- Zr5Sn3 (space group P63/mcm), (11-22) surface: LDA work function φ 4.06 eV
- rhombohedral ordered AcTe0.5Se0.5(10-17) surface (space group R-3m, no. 166): r²SCAN+rVV10 surface formation energy 0.81 J m⁻²
- tetragonal CuGa2AsTe2 (space group I-4m2, no. 119): the study of doping limits (r²SCAN+rVV10, against HSE06's band edges) n-type doping limit below the CBM 0.39 eV, p-type pinning level E_pin − E_VBM -0.37 eV
- cubic ordered NbW0.5Mo0.5 (space group Fm-3m, no. 225): r2SCAN V/N 16.7 A^3/atom
- rhombohedral Ag3BiCl6 (space group R-3, no. 148): optB86b-vdW total magnetic moment per atom 0.00 μ_B/atom
- tetragonal GdMg (space group P4/mmm, no. 123): r2SCAN bulk modulus K 41 GPa
- orthorhombic Y2In(012) surface (space group Pnma, no. 62): r2SCAN work function φ 3.56 eV
- hexagonal Nb2Co3Ga (space group P63/mmc, no. 194): r2SCAN E_form of the lowest-energy stoichiometric antisite pair 0.33 eV
- rhombohedral La4Ti3O12 (space group R-3, no. 148): PBEsol total magnetic moment per atom 0.00 μ_B/atom
- rhombohedral RhAl31Sb8As24 (space group R3m, no. 160): r²SCAN+rVV10 shear elastic modulus 38 GPa, tensile modulus 97 GPa
- tetragonal Y4HfN5 (space group I4, no. 79): r2SCAN (remark: 100% if the elements aren't told apart) area fraction of the dominant facet family in the Wulff shape 66 %
- α-trigermanium tetranitride, Ga-on-Ge substitution (GaGe): r²SCAN, against HSE06's band edges acceptor level above the VBM 0.97 eV, ionisation energy of the defect's deepest level with respect to the closer band edge 0.97 eV